Simulation summary

Na₂Co(CO₃)₂ [R3̄]
functional: r2SCAN+U
modulus of rigidity (G): 38 GPa
Young's modulus of elasticity: 99 GPa

HfNbMn₄ [P6₃mc]
functional: DFT-PBEsol
modulus of rigidity (G): 69 GPa
Young's modulus of elasticity: 187 GPa

FePtAl2 [Fm-3m]
functional: DFT-r2SCAN
modulus of rigidity (G): 87 GPa
Young's modulus of elasticity: 220 GPa

CsBaBi [P6̄2m]
functional: r2SCAN+rVV10
modulus of rigidity (G): 9.1 GPa
Young's modulus of elasticity: 23.3 GPa

Sc₂Ir₅GaB₂ [P4/mbm]
functional: DFT-r2SCAN
modulus of rigidity (G): 123 GPa
Young's modulus of elasticity: 316 GPa

Zr₂B₂N [R3̄m]
functional: DFT-r2SCAN
modulus of rigidity (G): 204 GPa
Young's modulus of elasticity: 481 GPa

NaYVO₄ [P4̄2₁m]
functional: r2SCAN+U
modulus of rigidity (G): 52 GPa
Young's modulus of elasticity: 136 GPa

CuZn₂FeO₄ [P3̄m1]
functional: DFT-r2SCAN
modulus of rigidity (G): 42 GPa
Young's modulus of elasticity: 115 GPa

Fe₆GeSi [P4/mmm]
functional: DFT-r2SCAN
modulus of rigidity (G): 45 GPa
Young's modulus of elasticity: 124 GPa

LiInTh₂N₄ [Cmmm]
functional: DFT-r2SCAN
modulus of rigidity (G): 73 GPa
Young's modulus of elasticity: 189 GPa

Mn₂TaGa [P4/mmm]
functional: DFT-r2SCAN
modulus of rigidity (G): 70 GPa
Young's modulus of elasticity: 180 GPa

lanthanum nickel manganite (La₂NiMnO₆) [P2₁/m]
functional: r2SCAN+U
modulus of rigidity (G): 84 GPa
Young's modulus of elasticity: 214 GPa